First-principles data

Crystal & Space group & Case & Method & Remark & Result \\
\hline
AlSb & F-43m & Sn on Sb's site at the intrinsic stacking fault on (111), charge -1 & r²SCAN (VASP) & - & QTAIM charge of Sn in the site adjacent to the fault plane -1.8 e; closest tin–aluminum contact at the position nearest the plane of the fault 2.629 Å; off-center displacement of Sn at the site closest to the fault plane 0.01 Å; Q$_{Bader}$(Sn), far from the fault -1.8 e; distance from Sn to its nearest Al neighbor in the bulk-like region far from the fault 2.623 Å; Sn off-site displacement (far from the fault plane) 0.00 Å \\
gas-phase dissociative electron attachment e⁻ + EtNH2 → CH3CHNH2 + H⁻ & - & parent molecule: ethylamine & B2GP-PLYP-D3(BJ)//ωB97X-D3(BJ) & not checked against measurements & thermochemical threshold E$_{th}$(0 K) 3.26 eV \\
gaseous PtO & - & name: platinum monoxide & binary-encounter-Bethe (BEB) theory on Hartree-Fock orbitals with an ωB97M-V threshold & not checked against measurements; Hartree-Fock's electronic state may differ from DFT's & k$_{ion}$ (Maxwellian electrons, k$_{BT}$ = 2 eV) 2.1e-16 m³/s; k$_{ion}$ (Maxwellian electrons, k$_{BT}$ = 3 eV) 1.7e-15 m³/s; k$_{ion}$ (Maxwellian electrons, k$_{BT}$ = 5 eV) 1.1e-14 m³/s; k$_{ion}$ (Maxwellian electrons, k$_{BT}$ = 10 eV) 5.3e-14 m³/s \\
gas-phase reaction Y(NHMe)3 → YH(NHMe)2 + HN=CH2 & - & - & r²SCAN-D4//PBE0-D3(BJ) & not checked against measurements; the saddle lies below the separated products & single-step enthalpy barrier at 298 K 114.9 kJ mol⁻¹ \\
amorphous In-Zn oxide (In:Zn = 1:1) & - & In atom (neighbours O at 2.09, 2.09, 2.11, 2.23, 2.29 and 2.59 Å; nearest metal Zn at 2.89 Å; 4.53 Å from the defect) at interstitial H (charge 0; as H on metal; nearest metals Zn at 1.8 Å, Zn at 1.8 Å, Zn at 2.9 Å, Zn at 3.1 Å and In at 3.6 Å) & LAK on r²SCAN geometries & a learned potential made the glass; this form is never the stable one in HSE06 & integrated s spin density within the atom's PAW sphere -0.001 electrons; n$_{p}$↑ − n$_{p}$↓ within the atomic PAW sphere 0.000 electrons; local d spin magnetization in the PAW sphere 0.001 electrons \\
the second transition state in the aqueous cleavage of the Ge-Cl bond of Ge(OH)3-Cl by HF2⁻ & - & 3 further explicit waters, etchant at 1 mol/L, associative path; at this point: Ge-Cl breaks & ωB97M-V/SMD//B3LYP-D4 & - & Ge-Cl Wiberg bond order (bond to the leaving group) 0.19; IAO-derived charge of the germanium center 1.77 e; intrinsic atomic orbital (IAO) charge of the departing chlorine -0.74 e \\
BuSH adsorbed on Si(100)-(2×1), with one H on each dimer atom & - & molecular adsorption, coverage 0.85 nm⁻² & ωB97M-V//r²SCAN+rVV10 & not checked against measurements & E$_{slab}$+ads − E$_{slab}$ − E$_{ads}$,free -0.47 eV \\
the reaction Ir(acac)(CO)2* + O* → Ir(CO)2* + CH3C(O)2CHC(CH3)O* on Ir(211) & - & acac: acetylacetonate & optB88-vdW//rev-vdW-DF2 & the same calculation in rev-vdW-DF2 missed its lab check; the saddle is only one stage's, and another may be higher; DFT didn't follow the whole path; the saddle is mainly another motion than the bond's breaking & reaction barrier referenced to the separately adsorbed reactants 2.37 eV \\
Mg-Ti co-doped wurtzite Al$_{0.67}$Sc$_{0.33}$N with 2.08% Mg and 2.08% Ti on the cation sites & - & no applied stress, one SQS realization with cell contents Al$_{30}$Sc$_{16}$TiMgN$_{48}$ & DFT (r2SCAN) & the same calculation in HSE06 missed its lab check & theoretical band gap E$_{g}$ (counting any defect levels) 3.3 eV \\
a-Si$_{3}$N$_{4}$ slab terminated by NH$_{2}$ (4.3 nm⁻²) and NH (4.3 nm⁻²) & - & HfCl4 adsorbed on a full inhibitor layer of methanesulfonic acid (bound by MeSO3H + NH2* → CH3SO3* + NH3; 3.4 per nm²), less one molecule per cell,, supercell area of 1.16 nm² & r²SCAN+rVV10 & not checked against measurements; a better pose may have been missed; one patch of a glass that a learned potential made; the slab has a lower form & E$_{ads}$ of the molecule (negative = bound) -1.19 eV \\
W(110), with half a layer of O in threefold hollows (2×1) & - & band of the antisymmetric W-O stretch of O bonded to three W (the higher in wavenumber of 2 such; 8 modes per cell), simulation cell of 1.1 nm² & r²SCAN+rVV10 & not checked against measurements & out-of-plane IR intensity per cell 0.0 km/mol \\
Li$_{2}$PdGa & F$\bar{4}$3m & at the r2SCAN equilibrium geometry & HSE06 + Boltzmann transport with a constant mean free path & not checked against measurements & orbital contribution to the transverse MR ratio (3-axis avg., B·λ = 100 T·nm) 0.40 %; orbital contribution to the transverse MR ratio (3-axis avg., B·λ = 1000 T·nm) 17 %; longitudinal orbital MR ratio [ρ(B) − ρ(0)]/ρ(0) at Bℓ = 100 T nm, three-axis mean 0.17 %; longitudinal orbital MR ratio [ρ(B) − ρ(0)]/ρ(0) at Bℓ = 1000 T nm, three-axis mean 5.9 % \\
interstitial H near the interface of fully strained Si$_{0.5}$Ge$_{0.5}$ on Si(001) & - & 0.0 Å into the Si from interface 1, bonded to 1 Ge + 1 Si at charge +1, bonded to 1 Si at charge -1 & hybrid DFT (HSE06) & one site in one model; this method missed its lab check & effective correlation energy U for defect charge q = 0 -0.48 eV \\
InN & P6$_{3}$mc & substitutional Mn on the In site at the (10$\bar{1}$0) IDB*, defect charge of -1 & DFT (r2SCAN) & not checked against measurements; the charge may not stay on the guest & ΔE$_{seg}$ (site adjacent to the fault plane, nearest position, negative = segregation favored) -0.063 eV \\
CO$_{2}$(a) → CO(a) + O(a) on the Si-terminated (10$\bar{1}$2) face of TaSi$_{2}$ & - & - & optB88-vdW//rev-vdW-DF2 & not checked against measurements; the surface itself rearranges & reaction energy with each species adsorbed separately -1.57 eV \\
a single Fe adatom on Cu(111) & - & - & RPBE & the same calculation in r2SCAN+rVV10 missed its lab check on metal adatoms & adatom adsorption energy, E$_{ads}$ = E(slab+atom) − E(slab) − E(atom) -2.362 eV \\
decomposition CH$_{2}$CCHC(CH$_{2}$)O* → CH$_{2}$CCHCCH$_{2}$* + O* over Si-terminated PtSi(011), indexed with b < a < c & - & - & r²SCAN+rVV10//rev-vdW-DF2 & the same calculation in rev-vdW-DF2 missed its lab check & intrinsic activation energy of the surface step, from the adsorbed reactant 1.76 eV \\
InGaZnO$_{4}$ in a low-density amorphous state at 5.53 g/cm³ & - & O atom (bonded to 1 In and 2 Ga; 3.92 Å from the defect) at interstitial H (charge -1; as a hydroxyl; nearest metals Zn at 2.4 Å, Zn at 2.4 Å, Ga at 2.5 Å, In at 2.9 Å and Ga at 2.9 Å) & DFT (r2SCAN) & not checked against measurements; a learned potential made the glass; metals trap two of the electrons, and in HSE06 such forms are almost never as stable as charge +1; includes a lasting rearrangement of the glass; without the cell's charged background, about 0.2 eV higher per unit of positive charge; with the core hole its sign may differ & initial-state contribution to the O 1s binding energy shift from the average over O atoms in the defect-free film 0.01 eV; change in the atom's initial-state O 1s binding energy on introducing the defect -0.21 eV \\
gaseous Mo(C6H6) & - & name: (benzene)molybdenum & r²SCAN-D4//ωB97X-D3(BJ) & not checked against measurements & vertical ionization potential 5.81 eV; adiabatic ionisation potential (AIP) 5.81 eV; vertical electron affinity (VEA) 0.52 eV; adiabatic EA 0.59 eV; vertical electron detachment energy of the anion 0.56 eV \\
InAl7N8 & Cm & Sn on Al's site, an ordered alloy, on the 2a site with 4 N neighbours at a mean 1.91 Å & DD-RSH-CAM & - & nearest-neighbour Sn–N distance, charge state +1 2.02 Å; displacement of Sn from the lattice site in charge state +1 0.01 Å; nearest-neighbour Sn–N distance, charge state -1 2.14 Å; displacement of Sn from the lattice site in charge state -1 0.15 Å \\
polar Pca2₁ HfO$_{2}$ containing Al on 6.25% of cation sites together with compensating O-site vacancies on 1.56% of O sites & - & (001)-oriented film, ε = 0% (biaxial), one Hf$_{30}$Al$_{2}$O$_{63}$ special quasirandom structure, monodomain, x1 along the long cell axis, x3 along P referenced to fluorite & DFT (r2SCAN) & not checked against measurements & C$_{44}$ 77 GPa; C$_{55}$ 62 GPa; C$_{66}$ 102 GPa \\
gas-phase dissociative electron attachment e⁻ + SiEt → Si⁻ + C2H5 & - & - & ωB97M-V//ωB97X-D3(BJ) & not checked against measurements & thermochemical threshold E$_{th}$(0 K) 1.56 eV \\
polar Pca2₁ Hf$_{0.5}$Zr$_{0.5}$O$_{2}$ containing La on 6.25% of cation sites together with compensating O-site vacancies on 1.56% of O sites & - & (111)-oriented film, ε = +1% (biaxial), one Hf$_{15}$Zr$_{15}$La$_{2}$O$_{63}$ special quasirandom structure, monodomain, x1 along the long cell axis, x3 along P referenced to fluorite & DFT-PBEsol & not checked against measurements & C$_{44}$ 77 GPa; C$_{55}$ 68 GPa; C$_{66}$ 101 GPa \\
ZnO & - & fluorine–nitrogen defect pair (F$_\text{O}$–N$_\text{O}$), charge +1, spin 1/2, about Cs symmetry, nucleus: Zn with 1 N at 1.91 Å and 2 O at 1.92 Å, 1.91 Å from the atom with the most spin & r²SCAN on HSE06 geometries & - & ⁶⁷Zn quadrupolar coupling constant C$_{Q}$ 43.5 MHz; spin-up minus spin-down electron count in the atom's Voronoi cell 0.019 electrons \\